Calculated properties

| Crystal | Symmetry | Functional | Conduction-band effective mass [m₀] |
|---|---|---|---|
| Fr2CoSe2 | Ibam | r2SCAN+rVV10 | 5.50 |
| HgP2 | P2_1/c | r²SCAN | 0.22 |
| Mg2CdCl6 | C2/m | r2SCAN+rVV10 | 0.55 |
| Na2Ba6Si4O15 | P2_1/c | r²SCAN | 0.62 |
| trithorium tetranitride | R-3m | r²SCAN | 0.96 |
| C8H12N8O5 | P-1 | r2SCAN+rVV10 | 8.20 |
| Rb2LiCaBr5 | Cmc2_1 | r2SCAN+rVV10 | 0.88 |
| CH6CaN2O10Re2 | P-1 | r2SCAN+rVV10 | 19.00 |
| Mn2O3Br | Pnma | r2SCAN+U | 2.00 |
| MgHgSi2P4 | I-4 | r²SCAN | 0.35 |
| Mg3Ga2Cr12Se24 | I-4m2 | r²SCAN | 0.36 |
| Bi12SnO20 | I23 | r²SCAN | 0.72 |
| Tl2AcPuS4 | P2/m | r2SCAN+rVV10 | 3.90 |
| GaNb4Te4Se4 | F-43m | r2SCAN+rVV10 | 1.40 |
| Fr2AgBiCl6 | Fm-3m | r2SCAN+rVV10 | 0.39 |
| Cs2H2Po | C2/c | r2SCAN+rVV10 | 0.65 |
| TlAc2OsO8 | P-1 | r²SCAN | 2.60 |
| titanium(III) oxyfluoride | P4_12_12 | r2SCAN+U | 2.80 |
| NaLi2PS4 | I-42m | r²SCAN | 0.64 |
| Sr2PtTiO6 | P2_1/c | r²SCAN | 0.45 |
| MgZn2N2 | P-3m1 | r²SCAN | 0.12 |
| Cs3Dy3ZrS8 | R-3m | r2SCAN+rVV10 | 0.64 |
| Zn2(O2)F4 | Cm | r2SCAN+rVV10 | 5.90 |
| BaSF6 | C2 | r²SCAN | 2.40 |
| TcBr4 | Pbca | r2SCAN+rVV10 | 11.00 |
| TlCuAsCl6 | C2 | r2SCAN+rVV10 | 11.00 |
| NaGd2OsO6 | P2_1/c | r²SCAN | 4.90 |
| Ba3ScRhO6 | R-3c | r²SCAN | 3.40 |
| SrCdZnO3 | P2_1/m | r²SCAN | 0.29 |
| TlZnInCl4 | P21/m | r2SCAN+rVV10 | 0.56 |
| Cu3PdBr8 | C2/m | r2SCAN+rVV10 | 5.90 |
| NaLa(NH2)4 | Cc | r²SCAN | 0.50 |